DFT results

pyrite-type HAlO2, started as P213 by GGA-PBEsol → energy per atom referenced to the Pa-3 structure 0.02 meV atom⁻¹
PtBi2 in P-3m1, started as C2/m by PET-MAD-S 1.6 (machine-learned potential) → energy per atom referenced to the Pa-3 structure 58.92 meV atom⁻¹
CuBr in P6_3/mmc, hexagonal by SevenNet-0 (machine-learned potential) → energy per atom referenced to the Pa-3 structure -31.73 meV atom⁻¹
rutile MgF2 by r2SCAN meta-GGA (remark: doubtful: it includes the strain energy of another functional's geometry) → energy per atom referenced to the Pa-3 structure -56.25 meV atom⁻¹
CuS2 in Pnnm, orthorhombic by PET-OMat-S (machine-learned potential) (remark: doubtful: it includes the strain energy of another functional's geometry) → energy per atom referenced to the Pa-3 structure -2.42 meV atom⁻¹
NiAs-type AlAs by DFT-LDA (remark: doubtful: it includes the strain energy of another functional's geometry) → energy per atom referenced to the Pa-3 structure 57.30 meV atom⁻¹
NiTe2 in P6_3/mmc, hexagonal by PBE+D3(BJ) (remark: doubtful) → energy per atom referenced to the Pa-3 structure 95.09 meV atom⁻¹
MnTe2 in P6_3/mmc, hexagonal by r2SCAN meta-GGA (remark: doubtful: it includes the strain energy of another functional's geometry) → energy per atom referenced to the Pa-3 structure 18.32 meV atom⁻¹
rutile HfO2 in P4_2/mnm, tetragonal, started as Imma by GGA-PBE → energy per atom referenced to the Pa-3 structure -104.3 meV atom⁻¹